First-principles data

PBEsol + non-self-consistent spin-orbit coupling on rescaled r²SCAN geometries run on AuAl2 [#225], unsupported (100) film with a thickness of 0.8 nm, made, 5 atomic layers, both faces Al-terminated finished: DOS at EF = 0.565 states/(eV atom)
PBEsol + non-self-consistent spin-orbit coupling on rescaled r²SCAN geometries run on Al3Ir [#194], unsupported (0001) film with a thickness of 0.77 nm, made, 6 atomic layers, both faces Al-terminated and cut 1.32 Å above the next Al/Ir layer (remark: run without spin, though it may be magnetic) finished: DOS at EF = 0.851 states/(eV atom)
r²SCAN on PBEsol geometries run on Ta [#229], random distribution of Ge on the Ta sublattice, 12.0 per 100 lattice sites finished: DOS at EF = 0.89 states/(eV atom)
PBEsol on rescaled r²SCAN geometries run on TaC [#225], unsupported nanowire of diameter 1.01 nm with its axis along [100], made, 32 atoms per repeat, as Ta16C16 finished: DOS at EF = 0.338 states/(eV atom)
r²SCAN run on Cu3Al [#59], unsupported nanowire of diameter 0.77 nm with its axis along [010], made, with the a axis shorter than b, 20 atoms per repeat, as Al5Cu15 finished: DOS at EF = 0.463 states/(eV atom)
r²SCAN run on Rh [#225], unsupported nanowire of diameter 0.98 nm with its axis along [100], made, 21 atoms per repeat (remark: magnetic here, unlike the bulk, perhaps spuriously; functionals differ widely on its moments; another spin state competes) finished: DOS at EF = 1.36 states/(eV atom)
LDA on PBEsol geometries run on NiSi [#62], random distribution of Rh on the Ni sublattice, 12.0 per 100 lattice sites, or 24% of the Ni sites (remark: a cell changed shape, which a film might not allow) finished: DOS at EF = 0.27 states/(eV atom)
GGA-PBEsol run on Ti36Si54O10 as a non-crystalline solid, melt-quenched (remark: not fully relaxed; a learned potential made the glass) finished: density of states at the Fermi energy N(EF) = 0.51 states/(eV atom)
PBEsol on rescaled r²SCAN geometries run on Ir [#225], unsupported (110) film with a thickness of 3.95 nm, made, 29 atomic layers (remark: a lower magnetic state may have been missed) finished: DOS at EF = 0.978 states/(eV atom)
GGA-PBEsol run on Ru36Ta54N10 as a non-crystalline solid, melt-quenched (remark: a learned potential made the glass) finished: density of states at the Fermi energy N(EF) = 0.70 states/(eV atom)
r²SCAN run on Ru [#194], unsupported (10-10) film with a thickness of 1.17 nm, made, 10 atomic layers, both faces Ru-terminated and cut 0.78 Å above the next layer, with 8.7 Cl atoms/nm² adsorbed in an ordered layer on the top face (remark: magnetic here, unlike the bulk, perhaps spuriously; functionals differ widely on its moments) finished: DOS at EF per conductor atom = 0.978 states/(eV atom)
r²SCAN run on TiSi2 [#63], unsupported nanowire of diameter 0.78 nm with its axis along [100], made, 12 atoms per repeat, as Ti4Si8 (remark: magnetic here, unlike the bulk, perhaps spuriously) finished: DOS at EF = 0.346 states/(eV atom)
GGA-PBEsol run on Ta36Ti24N40 as a non-crystalline solid, melt-quenched (remark: one sample is partly crystalline; a learned potential made the glass) finished: density of states at the Fermi energy N(EF) = 0.46 states/(eV atom)
PBEsol on rescaled r²SCAN geometries run on Mo3Si [#223], unsupported nanowire of diameter 0.59 nm with its axis along [111], made, 16 atoms per repeat, as Mo12Si4 (remark: functionals differ widely on its moments) finished: smearing-broadened DOS(EF) for an in-gap Fermi level = 0.400 states/(eV atom)
RPBE on rescaled r²SCAN geometries run on Pt2Al3 [P-3m1], free-standing 0.62 nm diameter [0001] nanowire, 10 atoms per repeat, as Al6Pt4 finished: smearing-broadened DOS(EF) for an in-gap Fermi level = 0.0258 states/(eV atom)
PBEsol on rescaled r²SCAN geometries run on ZrN [#225], unsupported nanowire of diameter 0.45 nm with its axis along [100], made, 6 atoms per repeat, as Zr3N3 (remark: run without spin, though it may be magnetic) finished: DOS at EF = 0.923 states/(eV atom)